Compound & Functional & Lifetime of electrons at 2 eV by G0W0 [fs] & Inelastic mean free path of electrons at 2 eV by G0W0 [nm] & Inelastic mean free path of electrons at 5 eV by G0W0 [nm] & Lifetime of holes at 2 eV by G0W0 [fs] & Inelastic mean free path of holes at 2 eV by G0W0 [nm] \\
\hline
hexagonal palladium silicide & G0W0 from r2SCAN & 18.4 & 9.3 & 2.3 & 16.9 & 2.0 \\